Simulation summary

orthorhombic B₈N₇P [No. 42] by GFN1-xTB (tight binding) (remark: doubtful) -> hole mass (harmonic mean over directions) 0.691 m_e